First-principles data

Task: estimate the r2SCAN with HSE06 band edges result for the Ni interstitial (Niᵢ) in alpha-CaF₂ (remark: a lower state may be missing; a further charge may be stable; the carriers may be the host's own; a charge may not be stable).
Answer: most positive stable charge state 3 e